Compound, Symmetry, System, Theory, Remark, Volume [Å³ per atom]
AsAuO₂, "P2₁/m, No. 11", +1.6% biaxial strain in the (001) plane, r2SCAN meta-GGA, -, 15.7
CGe₃Si₃Sn, "Pm, No. 6", -, r2SCAN meta-GGA, -, 20.1
PtAgGa6, P-6m2, -, HSE12s+SOC, -, 17.6
AgAuInPt, "P4₂/mmc, No. 131", -, DFT (PBEsol), -, 17.0
NbPtRhZn, "I4̄m2, No. 119", -, SevenNet-0 (machine-learned potential), -, 15.4
GePb₅Sn₂, "Pm, No. 6", +4.5% biaxial strain in the (001) plane, HSE03, -, 40.3
Cl₃CuF₃LiSr, "P1, No. 1", -, r2SCAN meta-GGA, not the ground state, 17.4
AlHPRb, "P6₃mc, No. 186", -1.5% biaxial strain in the (0001) plane, SCAN, -, 21.1